First-principles data

DFT-HSE06 predicts that a (110)-oriented ordered W₀.₅Mo₀.₅Al surface [P4mm] (9.1 Å film) has a calculated E_g of 0.0 eV. DFT-HSE06 gives UBi₂O₆ [P-3m1] a calculated E_g of 3.3 eV. r²SCAN+D3(BJ) gives Sn₂GeS₂Se₄ [C2/m] a calculated E_g of 0.6 eV. HISS gives a (101)-oriented Nb₄NiP surface [P4/mcc] (7.7 Å film) a calculated E_g of 0.0 eV. GW (G0W0@r²SCAN) predicts that Pb₈Mg₂Te₅SSe₄ [Amm2] has a calculated E_g of 0.8 eV. DFT-HSE06 predicts that Mg₃SiO [Imma] (remark: doubtful) has a calculated E_g of 0.2 eV. DFT-HSE06 predicts that the (10-11) surface of SrMn2F6 [P-31m] (7.0 Å film) has a calculated E_g of 4.5 eV. DFT-PBEsol predicts that a (001) film of ZrWSi (about 8 Å thick (on the ordered crystal's own axes)) has a calculated E_g of 0.0 eV.